Simulation summary

r²SCAN predicts that Sr3SSe2 [P-3m1] has a static dielectric constant of 10.5.
GGA-PBEsol gives orthorhombic AsTaO4 [Pnc2] a formation energy of -2.12 eV per atom.
MACE-MPA-0 (machine-learned potential) gives tetragonal FeCo3Ga4 [P4/mmm] (remark: without LO-TO splitting) a highest zone-center phonon frequency of 225 cm⁻¹.
r²SCAN predicts that Hf2Ti2O [P4/mmm] (+2% uniaxial strain along [110], other dimensions held) has a mean distance to the nearest neighbour of 2.336 Å, a shortest distance from Ti to its first shell of neighbours of 2.150 Å and a longest distance from Ti to its first shell of neighbours of 2.150 Å.
vdW-DF-C09 gives Ba2HgAuAs2 [P-6m2] (remark: doubtful: it relaxed to a cell whose proportions differ from the given one's by over 8%) a formation energy of -0.89 eV per atom.
PET-OMat-S (machine-learned potential) gives Ga5AlP4As2 [P3m1] a bulk modulus of 63 GPa.
r²SCAN gives Cs2Al2Sb2S [C2/m] a hole mass (harmonic mean over directions) of 0.430 m_e.
GGA-PBEsol predicts that CuAlO2 [R-3m] has a median energy of the optical transitions of 6.583 eV.
r²SCAN gives tetragonal MgZnO2 [P-4m2] a volume of 11.8 Å³ per atom.
rVV10 predicts that rhombohedral CaGe2Br6 [R-3m] has a lowest optical phonon at the zone centre (negative if imaginary) of 17.57 cm⁻¹.
SOGGA predicts that GaAlP2 [R-3m] has a volume of 20.4 Å³ per atom.
r²SCAN predicts that hexagonal Mn3Si [P63/mmc] (remark: not the ground state; doubtful) has a lowest optical phonon at the zone centre (negative if imaginary) of 120.8 cm⁻¹.
GGA-PBEsol predicts that tetragonal Ag2ZnSiS4 [I-4] has a formation energy of -0.52 eV per atom.
LDA gives In2AlNAs2 [P3m1] (remark: doubtful: it includes the strain energy of another functional's geometry) a formation energy of -0.11 eV per atom.
SevenNet-0 (machine-learned potential) predicts that MoSi2-type Au2Al (remark: without LO-TO splitting) has a highest zone-center phonon frequency of 168 cm⁻¹.
PBE0 gives wurtzite ZnSe [P63mc] a theoretical smallest direct gap of 2.991 eV. Experiment gives it a band gap of 2.8 eV (wurtzite, 0 K, direct).
HSE predicts that tetragonal Sr2HgP2 [I4/mmm] has a formation energy of -0.91 eV per atom.
LDA gives trigonal Ca2CdTe3 [P-3m1] an elastic Debye temperature of 234.6 K.
HISS predicts that WNb3Si3Ge [Pm] has a theoretical band gap of 0.00 eV.
GGA-PBEsol predicts that orthorhombic BaGa2O4 [Ama2] has a volume of 15.6 Å³ per atom.
GGA-PBEsol gives rhombohedral Ca2AuN [R-3m] (remark: without LO-TO splitting) a highest zone-center phonon frequency of 408 cm⁻¹.
HSE predicts that cubic K2AuI [Fm-3m] has a formation energy of -0.90 eV per atom.
MACE-MPA-0 (machine-learned potential) gives Li2TiCrS4 [P2/m] a lowest optical phonon at the zone centre (negative if imaginary) of 61.01 cm⁻¹.
HSE gives Rb2HgF6 [Fm-3m] a formation energy of -1.67 eV per atom.